- Tl₆Se₂IBr₂ (C2/m): r2SCAN+rVV10 distance between the nearest thallium and selenium atoms 2.93 Å, distance between the nearest thallium and bromine atoms 3.12 Å, distance between the nearest thallium and iodine atoms 3.43 Å